Calculated properties

Calculations on a neutral Te atom on Sb's site in unpassivated clean AlSb(110) surface (slab model with a 1.61 nm² lateral cell) with r²SCAN+rVV10 (remark: this method missed its lab check; may include the trapping of the dopant's carrier; the reference's carrier lies at the surface, so it depends on that one's depth) yield an energy change on moving the atom from the sixth layer to the top layer of -0.77 eV, a 6th-to-2nd-layer segregation energy, negative when segregation is favoured of -0.17 eV, an E_seg(6→3), negative = favourable of -0.29 eV and a segregation energy from the sixth to the fourth atomic layer, negative if favourable of -0.22 eV.
With rev-vdW-DF2, we obtain for the reaction ZrCp2Cl2* + SiH3* → ZrCp2Cl* + SiH3Cl* on Si-terminated ZrSi2(021) (axes c < a < b) (remark: the barrier may be far too high, as the path may not begin at the reactant's lowest pose) a Zr-Cl separation at the saddle point for the dissociating bond of 3.38 Å, a Cl-Si bond length in the transition state (forming bond) of 2.25 Å, a TS imaginary mode frequency with a frozen slab (absolute value) of 73 cm⁻¹, a q_Bader(ads) at the TS of 0.00 e and a zero-point energy correction to the forward activation energy of -0.02 eV.
Calculations on the SiHCl₃ adsorbate on a tetragonal MoSi₂(112) slab with Si termination and a pre-existing F adlayer of 14.5 atoms nm⁻² (slab area 1.24 × 10⁻¹⁴ cm² per cell) with rev-vdW-DF2 (remark: the surface itself rearranges; the layer has a lower arrangement that the search missed; may include a further rebuilding of the surface) yield a max. Cl-Si bond length (adsorbate) of 2.07 Å and a r(Si–H) within the adsorbate of 1.48 Å.
Calculations on the reactant complex of the gas-phase oxidative addition MoHCp(CO)2 + CH3CH2I → MoH(C2H5)CpI(CO)2 (spin-zero state) with ωB97X-D3(BJ) yield an entropy with respect to the infinitely separated reactants (298 K, 1 bar) of -173.3 J/(mol K) and a total Hirshfeld charge of the reactant 1 fragment of -0.21 e.
Calculations on the reaction Zr(CH3)2(Cp)* → Zr(CH3)2* + (Cp)* on Al-terminated D023-ZrAl3(110) with harmonic transition-state theory on r²SCAN+rVV10//rev-vdW-DF2 (remark: the same calculation in rev-vdW-DF2 missed its lab check on barriers; a much lower path may exist; DFT didn't follow the whole path) yield a decadic logarithm of the forward rate coefficient in s⁻¹ at 200 °C of -7.7, a decadic logarithm of the forward rate coefficient in s⁻¹ at 300 °C of -3.9, a decadic logarithm of the forward rate coefficient in s⁻¹ at 400 °C of -1.2 and a log10 k_b (s⁻¹ per site, unit coverages) at 300 °C of 1.2.
Calculations on a Ga atom (bonded to 4 O; 3.25 Å from the defect) at an O vacancy with two H 3.4 and 5.8 Å away (charge +2; as one H on metal and a hydroxyl; the missing O was bonded to 2 Ga and 1 Zn; the metals nearest to the vacant site are Ga at 1.7 Å, Ga at 2.0 Å, Zn at 2.2 Å, Ga at 3.3 Å and Zn at 3.4 Å) in non-crystalline Ga-Zn oxide of metal composition Ga:Zn = 2:1 with r²SCAN (remark: such values missed their lab check; a learned potential made the glass; includes a lasting rearrangement of the glass) yield a ⁷¹Ga quadrupolar coupling constant C_Q of 4.8 MHz and a quadrupole asymmetry parameter η of 0.31.
With r²SCAN+rVV10, we obtain for the reaction In-O + NH3 → In-NH2 + H-O of one molecule with one In-O bond in vitreous InGaZnO₄ (for the bond with the lowest-energy transition state found) (remark: barely checked against measurements; a learned potential made the glass; probably about 0.2 eV too low, to judge by coupled cluster on molecules; the search is unsure in glasses with a metal; includes the molecule's move from another atom, where it may react more easily) an E_act with respect to the molecule's most favorable state next to the bond of 0.42 eV.
Calculations on interstitial Cu near the interface of amorphous SiO2 on amorphous InGaZnO4 (0.2 Å into the amorphous InGaZnO4 from interface 2, bonded to 4 O at charge +3, bonded to 2 O at charge +1, Fermi level at the VBM of amorphous InGaZnO4, against fcc Cu) with r²SCAN (remark: one site in one model; not checked against measurements) yield a formation energy of the +1 charge state of -0.83 eV.
With HSE, we obtain for the Al–C complex (Al(Zr)–C(O)) in ordered Hf₀.₅Zr₀.₅O₂ [#7] (polar orthorhombic phase, Hf and Zr in alternate (001) planes, charge 0, spin 1/2, on the O site with 1 Hf and 2 Zr at a mean 2.11 Å, about C1 symmetry, nucleus: C with 1 O at 1.48 Å, 1 Al at 1.94 Å and 1 Hf at 2.31 Å, part of the defect and with the most spin) a ¹³C isotropic hyperfine parameter a_iso of 83.4 MHz, a dipolar ¹³C hyperfine coupling constant T (A∥ = a_iso + 2T) of 67.9 MHz, a local spin population from Voronoi analysis of 0.756 electrons, a site-projected net spin of s character (PAW sphere) of 0.024 electrons and a net p-electron spin within the atom's projector augmented-wave sphere of 0.365 electrons.
With PBEsol on HSE06 geometries, we obtain for the Nb–Si complex (Nb(Hf)–Si(Hf)) in monoclinic HfO₂ [#14] (charge 0, spin 1/2, about C1 symmetry, nucleus: Si with 4 O at 1.64 to 1.72 Å, part of the defect, 3.81 Å from the atom with the most spin) (remark: the isotropic part lacks core polarization) an isotropic ²⁹Si hyperfine parameter A_iso of -5.22 MHz and an anisotropic ²⁹Si hyperfine constant b (A∥ = a + 2b) of -0.38 MHz.
With spin-polarized r²SCAN+rVV10 on geometries relaxed without spin, we obtain for a wurtzite-type AlN(0001) capacitor with O-terminated IrO₂(101) electrodes at zero bias (8 cation planes thick, rutile IrO2 strained to fit the film, single domain, polarized from bottom to top, with one N vacancy in the outermost layer at the top interface, one per 50 Å², neutral cell) (remark: not checked against measurements; an electrode reconstructed) an energy of vacancy formation (uncorrected, N₂ reservoir at 0 K) of 3.77 eV.
With r²SCAN+rVV10, we obtain for the ligand transfer F* + Al(NMe2)3 → NMe2* + AlF(NMe2)2, which hands NMe2 to a top Zn atom (originally bonded to 4 F and 1 O) on fluorinated wz-ZnO(101̄0), 11.9 F nm⁻² (periodic surface cell, 1.34 nm² in area) (remark: this method missed its lab check on barriers; a lower path may exist; its electronic state is in doubt; the surface is metastable, as it has a lower form) an activation barrier relative to the adsorbed state of 0.86 eV, a transition-state energy relative to the separated reactants of -1.68 eV and a barrier for the reverse step, starting from the adsorbed products of 1.09 eV.
Calculations on an O atom (in a molecule with no bond to the surface; bonded to C and P; one of 3 alike) of intact adsorbed PO(OMe)3 on hydroxylated α-cristobalite SiO₂(101) (single silanols, 4.9 OH/nm²) (areal coverage of 0.61 per square nanometer) with PBEsol ΔSCF on r²SCAN+rVV10 geometries (remark: its lab check passed, but had no case like this) yield an E_B(O 1s) (adsorbate-free surface E_vac = 0, calibrated to one experimental line) of 539.39 eV and an O 1s chemical shift referenced to the substrate's own O 1s line of 1.45 eV.
Calculations on an extra F atom in amorphous Ta2N (in one cell, at the most stable site, with nearby atoms Ta 2.07, Ta 2.09, Ta 2.51 Å away) with r²SCAN (remark: a most stable site has a host atom moved to another place, and a lower one may have been missed; a learned potential made the glass) yield an ω_min of the three F vibrational modes in the frozen-host approximation of 187 cm⁻¹, a second-highest of the three vibrational frequencies of F in the frozen host of 383 cm⁻¹ and a highest of the three F vibrational frequencies with host atoms fixed of 450 cm⁻¹.
With GGA-PBEsol, we obtain for Cl diffusion along the coincidence interface of Cu(001) with TiN(001) (13:9 surface unit cells, twist angle 33.7°, in-plane strain in TiN of 1.5% and 1.5%) (remark: the same calculation in r2SCAN missed its lab check; an idealized interface) a substitutional chlorine energy relative to the most stable chlorine state there of 0.05 eV, an energy of the Cl–vacancy pair on the Cu lattice sites above the Cl ground-state configuration there of 0.00 eV and an interstitial or interstitialcy Cl defect energy, with the most stable Cl state there as zero of 0.57 eV.
Calculations on vanadium (V, which isn't a vacancy) on Si's site next to interstitial H in 4H-SiC [P63mc] (4H polytype, charge -2, spin 1, on the quasi-cubic site of Si, about Cs symmetry, nucleus: H with 1 V at 1.70 Å and 3 Si at 1.86 to 1.87 Å, part of the defect, 1.7 Å from the atom with the most spin) with HSE yield a ¹H A-tensor principal component of least magnitude of 8.60 MHz, a ¹H principal hyperfine coupling constant (intermediate in magnitude) of -33.5 MHz and a ¹H principal hyperfine coupling constant (largest in magnitude) of -33.5 MHz.
Calculations on an H interstitial in amorphous In-Ga-Sn-Zn-O with atomic ratio In:Ga:Sn:Zn = 2:1:1:2 (N = 145 atoms, sample 2) with DD-PBE0 (remark: a learned potential made the glass; the activation energy is too high, to judge by measurements on In-Ga-Zn oxides) yield an effective long-range hopping barrier with the deepest site as energy zero, charge +1 of 1.34 eV.
With HSE, we obtain for interstitial H near the interface of pseudomorphic Ge on Si(001) (0.0 Å into the Si from interface 1, bonded to 1 Ge + 1 Si at charge +1, bonded to 1 Si at charge -1) (remark: one site in one model) a net spin moment of the cell at charge -1 of 0.00 μ_B, a nearest-neighbor distance of the H atom, to Si, charge state -1 of 1.641 Å and an IAO partial charge on H (charge state -1) of -0.23 e.
Calculations on gaseous Ga(NH2)(NHtBu)2 (name: amidobis(tert-butylamido)gallium) with binary-encounter-Bethe (BEB) theory on G0W0 levels//ωB97X-D3(BJ) (remark: not checked against measurements) yield a k_ion (Maxwellian electrons, k_BT = 2 eV) of 9.6e-16 m³/s, a k_ion (Maxwellian electrons, k_BT = 3 eV) of 7.2e-15 m³/s, a k_ion (Maxwellian electrons, k_BT = 5 eV) of 4.6e-14 m³/s and a k_ion (Maxwellian electrons, k_BT = 10 eV) of 2.4e-13 m³/s.
With r²SCAN+rVV10 on rescaled rev-vdW-DF2 geometries, we obtain for interstitial nitrogen beneath the stepped Ir(211) surface (weakest-bound of 7 N_ads per cell (9.6 nm⁻²) taken to its lowest-energy N_sub site ≤ 2.15 Å deep, the rest remaining N_ads) (remark: the same calculation in rev-vdW-DF2 missed its lab check on pure metals; reference state: metastable, as a structure with two adatoms bonded lies lower) a ΔE vs. N(ads) of 1.08 eV.
Calculations on N on Si's site with added H near the interface of pseudomorphic Si0.75Ge0.25 on Si(001) (0.3 Å into the Si0.75Ge0.25 from interface 1) with r²SCAN (remark: one site in one model; the passivant doesn't stay bonded at the defect; not checked against measurements) yield a H dissociation energy to an interstitial site 8.3 Å into Si₀.₇₅Ge₀.₂₅, E_F at E_V of Si₀.₇₅Ge₀.₂₅ (positive if bound) of 1.58 eV, a dissociation energy to interstitial H 8.3 Å inside the Si₀.₇₅Ge₀.₂₅, Fermi level at the middle of the Si₀.₇₅Ge₀.₂₅ band gap of 1.80 eV and a ΔE_b (positive if bound) with respect to H_i 8.3 Å deep in the Si₀.₇₅Ge₀.₂₅, E_F = E_CBM(Si₀.₇₅Ge₀.₂₅) of 1.29 eV.
Calculations on Cu on In's site in zinc-blende InP [F-43m] with r²SCAN+rVV10 with HSE06 band edges (remark: this method missed its lab check) yield a lowest stable charge state of -2 e.
With r²SCAN+rVV10, we obtain for the band of the rock of CH3 bonded to N (the 2nd highest in wavenumber of 3 such; one mode per cell) at the reacting site after the step Si-H* + Mo(NtBu)2(NMe2)2 → Si-Mo(NtBu)2(NMe2)* + HNMe2 on hydrogen-terminated silicon (100)-(2×1) with one hydrogen atom at each end of every dimer (computational cell 1.2 nm² in area) (remark: not checked against measurements; the product may have lower forms) an IR intensity per cell with the field normal to the surface of 0.3 km/mol.
With r²SCAN molecular dynamics, we obtain for one impact of a neutral 25 eV Ar atom on β-Si3N4(0001) with 6.0 NH2 and 6.0 NH per nm² (incident along the normal, aimed at a point 0.1 Å from the highest Si atom, on a line that passes 0.52 Å from H 0.9 Å above the top and 0.98 Å from N at the top, slab at 0 K, depths below the host's highest atom, negative above it) (remark: one trajectory, not a mean) an E_k(slab) after 44.5 fs of 6.94 eV, an E_k(slab) after 46.9 fs of 7.06 eV, an E_k(slab) after 87.7 fs of 6.95 eV, an E_k(slab) after 118.4 fs of 8.57 eV, an E_k(slab) after 133.1 fs of 9.05 eV and an E_k(slab) after 163.2 fs of 7.17 eV.
Calculations on an Al atom (bonded to 4 O at 1.74 to 1.83 Å; 2.7 Å from the defect's centre; 2.7 Å into the amorphous Al2O3 from the interface) at an O vacancy with added 2 H (charge +4; 0.4 Å into the amorphous Al2O3 from the interface) in a stack of amorphous Al₂O₃ film on amorphous InGa₃Zn₂O₈ with r²SCAN ΔSCF on HSE06 geometries (remark: atoms' shifts narrowly missed their lab check; one small model of the interface; includes a wider rearrangement of the stack; an unsure alignment; the passivant doesn't stay bonded at the defect; the frozen core made Al's shifts 12% off in test molecules) yield an Al 2p core-level shift relative to the same atom in the defect-free structure of 1.62 eV.
Calculations on Fd-3m diamond doped to a level of 1.4×10²¹/cm³ by replacing 0.781% of its C with As (periodic dopants in charge state q = 0, undoped lattice parameters from r2SCAN, w/o SOC) with TASK on r²SCAN geometries (remark: not checked against measurements) yield a ΔE_C on doping, lowest sublevel of the split edge of -0.192 eV, a spectral weight of the lowest sublevel of the split CBM of 53 %, an E(2nd-lowest split CBM level, doped) − E_CBM(undoped) of -0.056 eV and a spectral weight of the second-lowest level of the split conduction band edge of 44 %.
Calculations on the reaction Ru(Me-amd)2(CO)2* → Ru(CH3NC(CH3)NCH2)(Me-amd)(CO)2* + H* on Ru(0001) precovered with 5.0 H per nm² (1.59 nm² cell, Me-amd: N,N'-dimethylacetamidinate) with harmonic transition-state theory on rev-vdW-DF2 (remark: this method missed its lab check on clean surfaces' barriers; the search may have missed a lower arrangement of the layer; may be too fast, as any rise to the separated fragments isn't counted) yield a decadic logarithm of the forward rate coefficient in s⁻¹ at 200 °C of 9.8, a decadic logarithm of the forward rate coefficient in s⁻¹ at 300 °C of 10.4 and a decadic logarithm of the forward rate coefficient in s⁻¹ at 400 °C of 10.9.
Calculations on RuCl₄ + Al(C₂H₅)₃ → Ru(C₂H₅)Cl₃ + Al(C₂H₅)₂Cl (gas-phase ligand exchange) with PBE0-D3(BJ)//ωB97X-D3(BJ) (ωB97X-V for some structures) (remark: not checked against measurements; a ground state's spin is unsure; part of the path wasn't followed, so the barrier may be higher) yield a 298 K enthalpy of the transition structure on the singlet PES relative to infinitely separated reactants of -38.1 kJ/mol.
With PBEsol on HSE06 geometries, we obtain for the Zn–F complex (Zn(In)–Fᵢ) in cubic In₂O₃ (charge -1, spin 1/2, on the In site with 6 O at a mean 2.18 Å, about C1 symmetry, nucleus: O with 1 Zn at 2.01 Å and 2 In at 2.20 to 2.27 Å, with the most spin) an a_iso(¹⁷O) of -33.0 MHz, an anisotropic part b of the ¹⁷O hyperfine interaction (A∥ = a_iso + 2b) of -102 MHz, a ¹⁷O quadrupole coupling constant of -9.71 MHz and a local spin population from Voronoi analysis of 0.683 electrons.
Calculations on the Be–vacancy complex (Be(B)–v(N)) in hexagonal BN (at the measured lattice, charge +1, spin 1/2, about Cs symmetry, nucleus: B with 3 N at 1.43 to 1.48 Å, 2.38 Å from the atom with the most spin, mean of 2 alike) with HSE (remark: this charge is never the stable one) yield a boron-11 quadrupole coupling constant (QCC) of 3.58 MHz, a η of 0.30, a local spin population from Voronoi analysis of 0.010 electrons, a site-projected net spin of s character (PAW sphere) of 0.002 electrons and a net p-electron spin within the atom's projector augmented-wave sphere of 0.008 electrons.
With rev-vdW-DF2, we obtain for the reaction MoCp2Cl2* → Mo(cyclo[CCHCHCHCH])CpCl2* + H* on Mo(110) precovered with 6.8 Cl per nm² (slab area 1.75 × 10⁻¹⁴ cm² per cell) a C-H separation at the saddle point for the dissociating bond of 1.22 Å, a TS imaginary mode frequency with a frozen slab (absolute value) of 118 cm⁻¹, a q_Bader(ads) at the TS of -0.29 e and a zero-point energy correction to the forward activation energy of -0.11 eV.
Calculations on an O atom (bonded to 1 In and 2 Ga; 2.61 Å from the defect) at interstitial H (charge -1; as H on metal; nearest metals In at 1.8 Å, Ga at 2.5 Å, Ga at 2.7 Å, Ga at 2.9 Å and Ga at 3.0 Å) in non-crystalline In-Ga oxide of metal composition In:Ga = 1:5 with r²SCAN (remark: not checked against measurements; a learned potential made the glass; usually not the lowest form at this charge; without the cell's charged background, about 0.2 eV higher per unit of positive charge; with the core hole its sign may differ) yield an initial-state ΔBE(O 1s) vs. the O mean in the defect-free film of -0.14 eV and an O 1s BE shift (initial state only, same atom, defective minus pristine) of 0.07 eV.